Calculated properties

With transition-state theory with Eckart tunneling on ωB97M-V//ωB97X-D3(BJ), we obtain for RhCl3 + CH3C(O)OH → Rh(CH3C(O)O)Cl2 + HCl (protonolysis, gas phase) (remark: this method missed its lab check on rates; a ground state's spin is unsure; needs a change of spin, so may be far slower; overstated, as the saddle lies below the reactants) a log10 of the rate constant in cm³ molecule⁻¹ s⁻¹ (100 °C, singlet path, high-pressure limit) of -10.6, a log10 of the rate constant in cm³ molecule⁻¹ s⁻¹ (200 °C, singlet path, high-pressure limit) of -11.5, a log10 of the rate constant in cm³ molecule⁻¹ s⁻¹ (300 °C, singlet path, high-pressure limit) of -12.1 and a log10 of the rate constant in cm³ molecule⁻¹ s⁻¹ (400 °C, singlet path, high-pressure limit) of -12.5.
With transition-state theory with Eckart tunneling on r2SCAN-D4//ωB97X-D3(BJ), we obtain for the gas-phase reaction Si(CH3)2(N(CH3)2)2 + Si(NH2)(OSiH3)3 → Si(CH3)2(NH2)(N(CH3)2) + Si(OSiH3)3(N(CH3)2) (second reactant: a molecular model of an amino group on oxide; surface modeled: silicon oxynitride) (remark: not checked against measurements; part of the path wasn't followed, so the barrier may be higher) a log10 of the rate constant in cm³ molecule⁻¹ s⁻¹ (100 °C, high-pressure limit) of -34.1, a log10 of the rate constant in cm³ molecule⁻¹ s⁻¹ (200 °C, high-pressure limit) of -31.1, a log10 of the rate constant in cm³ molecule⁻¹ s⁻¹ (300 °C, high-pressure limit) of -29.1 and a log10 of the rate constant in cm³ molecule⁻¹ s⁻¹ (400 °C, high-pressure limit) of -27.6.
Calculations on the vapor-phase ligand metathesis of IrCl(CO)3 with SiH2Cl2 giving IrH(CO)3 and SiHCl3 with transition-state theory with Eckart tunneling on ωB97M-V//ωB97X-D3(BJ) (remark: not checked against measurements) yield a log10 of the rate constant in cm³ molecule⁻¹ s⁻¹ (100 °C, high-pressure limit) of -19.2, a log10 of the rate constant in cm³ molecule⁻¹ s⁻¹ (200 °C, high-pressure limit) of -18.4, a log10 of the rate constant in cm³ molecule⁻¹ s⁻¹ (300 °C, high-pressure limit) of -17.9 and a log10 of the rate constant in cm³ molecule⁻¹ s⁻¹ (400 °C, high-pressure limit) of -17.5.
With transition-state theory with Eckart tunneling on ωB97M-V//ωB97X-D3(BJ), we obtain for the gas-phase silylation reaction Ti(CH3)Cl3 + SiHCl3 → Ti(SiCl3)Cl3 + CH4 (remark: not checked against measurements) a log10 of the rate constant in cm³ molecule⁻¹ s⁻¹ (100 °C, high-pressure limit) of -33.2, a log10 of the rate constant in cm³ molecule⁻¹ s⁻¹ (200 °C, high-pressure limit) of -29.5, a log10 of the rate constant in cm³ molecule⁻¹ s⁻¹ (300 °C, high-pressure limit) of -27.1 and a log10 of the rate constant in cm³ molecule⁻¹ s⁻¹ (400 °C, high-pressure limit) of -25.3.
With transition-state theory with Eckart tunneling on r2SCAN-D4//ωB97X-D3(BJ), we obtain for the vapor-phase ligand metathesis of Co(CH2CHCH2)(CO)3 with SiCl4 giving CoCl(CO)3 and SiCl3CH2CHCH2 (remark: not checked against measurements; needs a change of spin, so may be far slower; another path, which needs no crossing of spins, may set the rate) a log10 of the rate constant in cm³ molecule⁻¹ s⁻¹ (100 °C, triplet path, high-pressure limit) of -40.7, a log10 of the rate constant in cm³ molecule⁻¹ s⁻¹ (200 °C, triplet path, high-pressure limit) of -34.9, a log10 of the rate constant in cm³ molecule⁻¹ s⁻¹ (300 °C, triplet path, high-pressure limit) of -31.2 and a log10 of the rate constant in cm³ molecule⁻¹ s⁻¹ (400 °C, triplet path, high-pressure limit) of -28.5.
Calculations on the gas-phase ligand exchange ReF6 + AlI3 → ReF5I + AlFI2 with transition-state theory with Eckart tunneling on ωB97M-V//ωB97X-D3(BJ) (remark: not checked against measurements; overstated, as the saddle lies below the reactants; strong spin-orbit coupling is left out) yield a log10 of the rate constant in cm³ molecule⁻¹ s⁻¹ (100 °C, high-pressure limit) of -16.1, a log10 of the rate constant in cm³ molecule⁻¹ s⁻¹ (200 °C, high-pressure limit) of -16.0, a log10 of the rate constant in cm³ molecule⁻¹ s⁻¹ (300 °C, high-pressure limit) of -15.9 and a log10 of the rate constant in cm³ molecule⁻¹ s⁻¹ (400 °C, high-pressure limit) of -15.8.
With transition-state theory with Eckart tunneling on PW6B95-D3(BJ)//ωB97X-D3(BJ), we obtain for the abstraction PtCl2(CO)2(g) + GeH3(g) → PtCl(CO)2(g) + GeH3Cl(g) (remark: not checked against measurements; overstated, as the saddle lies below the reactants; strong spin-orbit coupling is left out) a log10 of the rate constant in cm³ molecule⁻¹ s⁻¹ (100 °C, high-pressure limit) of -9.6, a log10 of the rate constant in cm³ molecule⁻¹ s⁻¹ (200 °C, high-pressure limit) of -10.0, a log10 of the rate constant in cm³ molecule⁻¹ s⁻¹ (300 °C, high-pressure limit) of -10.5 and a log10 of the rate constant in cm³ molecule⁻¹ s⁻¹ (400 °C, high-pressure limit) of -10.9.
Calculations on the gas-phase protolysis WOFI3 + HI → WOI4 + HF with transition-state theory with Eckart tunneling on PBE0-D3(BJ)//ωB97X-D3(BJ) (remark: the same calculation in ωB97M-V missed its lab check on rates) yield a log10 of the rate constant in cm³ molecule⁻¹ s⁻¹ (100 °C, high-pressure limit) of -20.4, a log10 of the rate constant in cm³ molecule⁻¹ s⁻¹ (200 °C, high-pressure limit) of -19.1, a log10 of the rate constant in cm³ molecule⁻¹ s⁻¹ (300 °C, high-pressure limit) of -18.3 and a log10 of the rate constant in cm³ molecule⁻¹ s⁻¹ (400 °C, high-pressure limit) of -17.6.
With transition-state theory with Eckart tunneling on CCSD(T)//ωB97X-D3(BJ), we obtain for the gas-phase protolysis Zr(CH3O)2Cl2 + CH3OH → Zr(CH3O)3Cl + HCl (remark: the same calculation in ωB97M-V missed its lab check on rates; its basis overbinds saddles with such heavy atoms, so the barrier is probably too low) a log10 of the rate constant in cm³ molecule⁻¹ s⁻¹ (100 °C, high-pressure limit) of -16.1, a log10 of the rate constant in cm³ molecule⁻¹ s⁻¹ (200 °C, high-pressure limit) of -15.8, a log10 of the rate constant in cm³ molecule⁻¹ s⁻¹ (300 °C, high-pressure limit) of -15.5 and a log10 of the rate constant in cm³ molecule⁻¹ s⁻¹ (400 °C, high-pressure limit) of -15.4.
With transition-state theory with Eckart tunneling on r2SCAN-D4//ωB97X-D3(BJ), we obtain for the gas-phase abstraction Mo(PhEt)2 + CH3 → Mo(cyclo[C(CHCH3)CHCHCHCHCH])(PhEt) + CH4 (PhEt: ethylbenzene) (remark: not checked against measurements) a log10 of the rate constant in cm³ molecule⁻¹ s⁻¹ (100 °C, high-pressure limit) of -16.2, a log10 of the rate constant in cm³ molecule⁻¹ s⁻¹ (200 °C, high-pressure limit) of -15.6, a log10 of the rate constant in cm³ molecule⁻¹ s⁻¹ (300 °C, high-pressure limit) of -15.1 and a log10 of the rate constant in cm³ molecule⁻¹ s⁻¹ (400 °C, high-pressure limit) of -14.7.
With transition-state theory with Eckart tunneling on CCSD(T)//ωB97X-D3(BJ), we obtain for the gas-phase proton-transfer reaction SiHCl2CH3 + HCl → SiHCl3 + CH4 (remark: the same calculation in ωB97M-V missed its lab check on rates) a log10 of the rate constant in cm³ molecule⁻¹ s⁻¹ (100 °C, high-pressure limit) of -41.2, a log10 of the rate constant in cm³ molecule⁻¹ s⁻¹ (200 °C, high-pressure limit) of -35.4, a log10 of the rate constant in cm³ molecule⁻¹ s⁻¹ (300 °C, high-pressure limit) of -31.5 and a log10 of the rate constant in cm³ molecule⁻¹ s⁻¹ (400 °C, high-pressure limit) of -28.7.
With transition-state theory with Eckart tunneling on PW6B95-D3(BJ)//ωB97X-D3(BJ), we obtain for the gas-phase oxidative addition Ru(cod)(CO)2 + SiH2Cl2 → Ru(SiH2Cl)(cod)Cl(CO)2 (cod: 1,5-cyclooctadiene) (remark: the same calculation in ωB97M-V missed its lab check on rates; overstated, as the saddle lies below the reactants; may be far slower at low pressure) a log10 of the rate constant in cm³ molecule⁻¹ s⁻¹ (100 °C, high-pressure limit) of -15.2, a log10 of the rate constant in cm³ molecule⁻¹ s⁻¹ (200 °C, high-pressure limit) of -15.4, a log10 of the rate constant in cm³ molecule⁻¹ s⁻¹ (300 °C, high-pressure limit) of -15.6 and a log10 of the rate constant in cm³ molecule⁻¹ s⁻¹ (400 °C, high-pressure limit) of -15.6.
With transition-state theory with Eckart tunneling on PW6B95-D3(BJ)//ωB97X-D3(BJ), we obtain for the vapor-phase ligand metathesis of GeH4 with Al(CH3)2Cl giving GeH3Cl and AlH(CH3)2 (remark: not checked against measurements) a log10 of the rate constant in cm³ molecule⁻¹ s⁻¹ (100 °C, high-pressure limit) of -26.9, a log10 of the rate constant in cm³ molecule⁻¹ s⁻¹ (200 °C, high-pressure limit) of -24.0, a log10 of the rate constant in cm³ molecule⁻¹ s⁻¹ (300 °C, high-pressure limit) of -22.1 and a log10 of the rate constant in cm³ molecule⁻¹ s⁻¹ (400 °C, high-pressure limit) of -20.7.
With transition-state theory with Eckart tunneling on ωB97M-V//ωB97X-D3(BJ), we obtain for the gas-phase abstraction by Cl from Pt(acetylacetonate)2, giving Pt(CH3C(O)CHC(CH2)O)(acetylacetonate) + HCl (acac: acetylacetonate) (remark: not checked against measurements) a log10 of the rate constant in cm³ molecule⁻¹ s⁻¹ (100 °C, high-pressure limit) of -10.8, a log10 of the rate constant in cm³ molecule⁻¹ s⁻¹ (200 °C, high-pressure limit) of -10.9, a log10 of the rate constant in cm³ molecule⁻¹ s⁻¹ (300 °C, high-pressure limit) of -10.9 and a log10 of the rate constant in cm³ molecule⁻¹ s⁻¹ (400 °C, high-pressure limit) of -10.9.
Calculations on the gas-phase protolysis SnCl4 + CH3C(O)OH → Sn(CH3C(O)O)Cl3 + HCl with transition-state theory with Eckart tunneling on PBE0-D3(BJ)//ωB97X-D3(BJ) (remark: the same calculation in ωB97M-V missed its lab check on rates) yield a log10 of the rate constant in cm³ molecule⁻¹ s⁻¹ (100 °C, high-pressure limit) of -20.3, a log10 of the rate constant in cm³ molecule⁻¹ s⁻¹ (200 °C, high-pressure limit) of -19.1, a log10 of the rate constant in cm³ molecule⁻¹ s⁻¹ (300 °C, high-pressure limit) of -18.2 and a log10 of the rate constant in cm³ molecule⁻¹ s⁻¹ (400 °C, high-pressure limit) of -17.6.
With transition-state theory with Eckart tunneling on PW6B95-D3(BJ)//ωB97X-D3(BJ), we obtain for the gas-phase proton-transfer reaction SiH(CH3)(OCH3)2 + CH3OH → SiH(OCH3)3 + CH4 (remark: the same calculation in ωB97M-V missed its lab check on rates) a log10 of the rate constant in cm³ molecule⁻¹ s⁻¹ (100 °C, high-pressure limit) of -36.0, a log10 of the rate constant in cm³ molecule⁻¹ s⁻¹ (200 °C, high-pressure limit) of -31.7, a log10 of the rate constant in cm³ molecule⁻¹ s⁻¹ (300 °C, high-pressure limit) of -28.8 and a log10 of the rate constant in cm³ molecule⁻¹ s⁻¹ (400 °C, high-pressure limit) of -26.8.
With transition-state theory with Eckart tunneling on PW6B95-D3(BJ)//ωB97X-D3(BJ), we obtain for the gas-phase ligand exchange Al(CH3CH(CH3)O)(CH3)2 + GeH4 → AlH(CH3CH(CH3)O)(CH3) + GeH3CH3 (remark: not checked against measurements) a log10 of the rate constant in cm³ molecule⁻¹ s⁻¹ (100 °C, high-pressure limit) of -32.2, a log10 of the rate constant in cm³ molecule⁻¹ s⁻¹ (200 °C, high-pressure limit) of -28.5, a log10 of the rate constant in cm³ molecule⁻¹ s⁻¹ (300 °C, high-pressure limit) of -26.1 and a log10 of the rate constant in cm³ molecule⁻¹ s⁻¹ (400 °C, high-pressure limit) of -24.3.
With transition-state theory with Eckart tunneling on ωB97M-V//ωB97X-D3(BJ), we obtain for the vapor-phase ligand metathesis of WO2Cl2 with SiH(CH3)3 giving WH(O)2Cl and SiCl(CH3)3 (remark: not checked against measurements) a log10 of the rate constant in cm³ molecule⁻¹ s⁻¹ (100 °C, high-pressure limit) of -25.4, a log10 of the rate constant in cm³ molecule⁻¹ s⁻¹ (200 °C, high-pressure limit) of -23.2, a log10 of the rate constant in cm³ molecule⁻¹ s⁻¹ (300 °C, high-pressure limit) of -21.8 and a log10 of the rate constant in cm³ molecule⁻¹ s⁻¹ (400 °C, high-pressure limit) of -20.7.
With transition-state theory with Eckart tunneling on PBE0-D3(BJ)//ωB97X-D3(BJ), we obtain for the gas-phase protolysis RuF5 + HN(CH3)2 → Ru(N(CH3)2)F4 + HF (remark: the same calculation in ωB97M-V missed its lab check on rates; in ωB97M-V at 300 °C it's limited by collisions, so only an upper bound; needs a change of spin, so may be far slower; overstated, as the saddle lies below the reactants) a log10 of the rate constant in cm³ molecule⁻¹ s⁻¹ (100 °C, quartet path, high-pressure limit) of -9.4, a log10 of the rate constant in cm³ molecule⁻¹ s⁻¹ (200 °C, quartet path, high-pressure limit) of -9.4, a log10 of the rate constant in cm³ molecule⁻¹ s⁻¹ (300 °C, quartet path, high-pressure limit) of -9.3 and a log10 of the rate constant in cm³ molecule⁻¹ s⁻¹ (400 °C, quartet path, high-pressure limit) of -9.3.
With transition-state theory with Eckart tunneling on ωB97M-V//ωB97X-D3(BJ), we obtain for the gas-phase oxidative addition Ni(CO)3 + HF → NiHF(CO)3 (remark: this method missed its lab check on rates; may be far slower at low pressure) a log10 of the rate constant in cm³ molecule⁻¹ s⁻¹ (100 °C, high-pressure limit) of -34.0, a log10 of the rate constant in cm³ molecule⁻¹ s⁻¹ (200 °C, high-pressure limit) of -29.4, a log10 of the rate constant in cm³ molecule⁻¹ s⁻¹ (300 °C, high-pressure limit) of -26.4 and a log10 of the rate constant in cm³ molecule⁻¹ s⁻¹ (400 °C, high-pressure limit) of -24.3.
Calculations on the gas-phase proton-transfer reaction SiBr3F + HF → SiBr2F2 + HBr with transition-state theory with Eckart tunneling on r2SCAN-D4//ωB97X-D3(BJ) (remark: the same calculation in ωB97M-V missed its lab check on rates) yield a log10 of the rate constant in cm³ molecule⁻¹ s⁻¹ (100 °C, high-pressure limit) of -26.9, a log10 of the rate constant in cm³ molecule⁻¹ s⁻¹ (200 °C, high-pressure limit) of -24.0, a log10 of the rate constant in cm³ molecule⁻¹ s⁻¹ (300 °C, high-pressure limit) of -22.1 and a log10 of the rate constant in cm³ molecule⁻¹ s⁻¹ (400 °C, high-pressure limit) of -20.7.
With transition-state theory with Eckart tunneling on r2SCAN-D4//ωB97X-D3(BJ), we obtain for the vapor-phase ligand metathesis of GeH3Cl with AlH3 giving GeH4 and AlH2Cl (remark: not checked against measurements; overstated, as the saddle lies below the reactants) a log10 of the rate constant in cm³ molecule⁻¹ s⁻¹ (100 °C, high-pressure limit) of -10.9, a log10 of the rate constant in cm³ molecule⁻¹ s⁻¹ (200 °C, high-pressure limit) of -11.3, a log10 of the rate constant in cm³ molecule⁻¹ s⁻¹ (300 °C, high-pressure limit) of -11.5 and a log10 of the rate constant in cm³ molecule⁻¹ s⁻¹ (400 °C, high-pressure limit) of -11.7.
Calculations on the gas-phase ligand exchange Ru(CH3)Cp(CO)2 + AlCl3 → RuCpCl(CO)2 + Al(CH3)Cl2 with transition-state theory with Eckart tunneling on ωB97M-V//ωB97X-D3(BJ) (remark: not checked against measurements) yield a log10 of the rate constant in cm³ molecule⁻¹ s⁻¹ (100 °C, high-pressure limit) of -19.1, a log10 of the rate constant in cm³ molecule⁻¹ s⁻¹ (200 °C, high-pressure limit) of -18.3, a log10 of the rate constant in cm³ molecule⁻¹ s⁻¹ (300 °C, high-pressure limit) of -17.7 and a log10 of the rate constant in cm³ molecule⁻¹ s⁻¹ (400 °C, high-pressure limit) of -17.3.
Calculations on the gas-phase protolysis TaCl5 + PH3 → Ta(PH2)Cl4 + HCl with transition-state theory with Eckart tunneling on CCSD(T)//ωB97X-D3(BJ) (remark: the same calculation in ωB97M-V missed its lab check on rates; its basis overbinds saddles with such heavy atoms, so the barrier is probably too low) yield a log10 of the rate constant in cm³ molecule⁻¹ s⁻¹ (100 °C, high-pressure limit) of -26.7, a log10 of the rate constant in cm³ molecule⁻¹ s⁻¹ (200 °C, high-pressure limit) of -23.8, a log10 of the rate constant in cm³ molecule⁻¹ s⁻¹ (300 °C, high-pressure limit) of -21.9 and a log10 of the rate constant in cm³ molecule⁻¹ s⁻¹ (400 °C, high-pressure limit) of -20.6.
With transition-state theory with Eckart tunneling on PBE0-D3(BJ)//ωB97X-D3(BJ), we obtain for the gas-phase silylation NiCp(NO) + SiH4 → Ni(SiH3)(NO) + CpH (remark: not checked against measurements; spin-contaminated) a log10 of the rate constant in cm³ molecule⁻¹ s⁻¹ (100 °C, high-pressure limit) of -33.0, a log10 of the rate constant in cm³ molecule⁻¹ s⁻¹ (200 °C, high-pressure limit) of -28.4, a log10 of the rate constant in cm³ molecule⁻¹ s⁻¹ (300 °C, high-pressure limit) of -25.4 and a log10 of the rate constant in cm³ molecule⁻¹ s⁻¹ (400 °C, high-pressure limit) of -23.2.
Calculations on the gas-phase abstraction Ru(acac)2(CO)2 + OH → Ru(CH3C(O)CHC(CH2)O)(acac)(CO)2 + H2O (acac: acetylacetonate) with transition-state theory with Eckart tunneling on PBE0-D3(BJ)//ωB97X-D3(BJ) (remark: not checked against measurements; overstated, as the saddle lies below the reactants) yield a log10 of the rate constant in cm³ molecule⁻¹ s⁻¹ (100 °C, high-pressure limit) of -10.9, a log10 of the rate constant in cm³ molecule⁻¹ s⁻¹ (200 °C, high-pressure limit) of -11.5, a log10 of the rate constant in cm³ molecule⁻¹ s⁻¹ (300 °C, high-pressure limit) of -11.8 and a log10 of the rate constant in cm³ molecule⁻¹ s⁻¹ (400 °C, high-pressure limit) of -11.9.
Calculations on the gas-phase protolysis Ta(N(CH3)2)5 + N2H4 → Ta(N(CH3)2)4(NH2NH) + HN(CH3)2 with transition-state theory with Eckart tunneling on r2SCAN-D4//ωB97X-D3(BJ) (remark: the same calculation in ωB97M-V missed its lab check on rates) yield a log10 of the rate constant in cm³ molecule⁻¹ s⁻¹ (100 °C, high-pressure limit) of -17.5, a log10 of the rate constant in cm³ molecule⁻¹ s⁻¹ (200 °C, high-pressure limit) of -17.1, a log10 of the rate constant in cm³ molecule⁻¹ s⁻¹ (300 °C, high-pressure limit) of -16.8 and a log10 of the rate constant in cm³ molecule⁻¹ s⁻¹ (400 °C, high-pressure limit) of -16.5.
Calculations on the vapor-phase ligand metathesis of Si(CH2CH3)(CH3)3 with Zn(C2H5)2 giving Si(CH2CH3)2(CH3)2 and Zn(C2H5)(CH3) with transition-state theory with Eckart tunneling on PBE0-D3(BJ)//ωB97X-D3(BJ) (remark: not checked against measurements) yield a log10 of the rate constant in cm³ molecule⁻¹ s⁻¹ (100 °C, high-pressure limit) of -45.4, a log10 of the rate constant in cm³ molecule⁻¹ s⁻¹ (200 °C, high-pressure limit) of -39.3, a log10 of the rate constant in cm³ molecule⁻¹ s⁻¹ (300 °C, high-pressure limit) of -35.4 and a log10 of the rate constant in cm³ molecule⁻¹ s⁻¹ (400 °C, high-pressure limit) of -32.6.
With transition-state theory with Eckart tunneling on PBE0-D3(BJ)//ωB97X-D3(BJ), we obtain for the gas-phase ligand exchange Pt(CH3)2(cod) + TiCl4 → Pt(CH3)(cod)Cl + Ti(CH3)Cl3 (cod: 1,5-cyclooctadiene) (remark: not checked against measurements) a log10 of the rate constant in cm³ molecule⁻¹ s⁻¹ (100 °C, high-pressure limit) of -24.7, a log10 of the rate constant in cm³ molecule⁻¹ s⁻¹ (200 °C, high-pressure limit) of -22.9, a log10 of the rate constant in cm³ molecule⁻¹ s⁻¹ (300 °C, high-pressure limit) of -21.7 and a log10 of the rate constant in cm³ molecule⁻¹ s⁻¹ (400 °C, high-pressure limit) of -20.8.
Calculations on MoO2F2(g) + (CH3)2NNH2(g) → MoO2(CH3N(CH3)NH)F(g) + HF(g) with transition-state theory with Eckart tunneling on ωB97M-V//ωB97X-D3(BJ) (remark: this method missed its lab check on rates) yield a log10 of the rate constant in cm³ molecule⁻¹ s⁻¹ (100 °C, high-pressure limit) of -16.1, a log10 of the rate constant in cm³ molecule⁻¹ s⁻¹ (200 °C, high-pressure limit) of -15.9, a log10 of the rate constant in cm³ molecule⁻¹ s⁻¹ (300 °C, high-pressure limit) of -15.8 and a log10 of the rate constant in cm³ molecule⁻¹ s⁻¹ (400 °C, high-pressure limit) of -15.7.
Calculations on the gas-phase protolysis RuO(NH2)2F2 + NH3 → RuO(NH2)3F + HF with transition-state theory with Eckart tunneling on CCSD(T)//ωB97X-D3(BJ) (ωB97X-V for some structures) (remark: the same calculation in ωB97M-V missed its lab check on rates; its basis overbinds saddles with such heavy atoms, so the barrier is probably too low) yield a log10 of the rate constant in cm³ molecule⁻¹ s⁻¹ (100 °C, high-pressure limit) of -17.1, a log10 of the rate constant in cm³ molecule⁻¹ s⁻¹ (200 °C, high-pressure limit) of -16.5, a log10 of the rate constant in cm³ molecule⁻¹ s⁻¹ (300 °C, high-pressure limit) of -16.0 and a log10 of the rate constant in cm³ molecule⁻¹ s⁻¹ (400 °C, high-pressure limit) of -15.6.
Calculations on the gas-phase reaction Hf(N(CH3)2)3Cp + cyclo[CH2SiH2CH2SiH2] → Hf(CH2SiH2CH2SiH2(cyclo[CHCHCHCHCH]))(N(CH3)2)3 (second reactant: a molecular model of a carbosilane ring of two Si; surface modeled: a low-k organosilicate) with transition-state theory with Eckart tunneling on PBE0-D3(BJ)//ωB97X-D3(BJ) (remark: not checked against measurements; another of the model's groups binds in the highest saddle, which may lie too low) yield a log10 of the rate constant in cm³ molecule⁻¹ s⁻¹ (100 °C, high-pressure limit) of -42.0, a log10 of the rate constant in cm³ molecule⁻¹ s⁻¹ (200 °C, high-pressure limit) of -36.4, a log10 of the rate constant in cm³ molecule⁻¹ s⁻¹ (300 °C, high-pressure limit) of -32.8 and a log10 of the rate constant in cm³ molecule⁻¹ s⁻¹ (400 °C, high-pressure limit) of -30.2.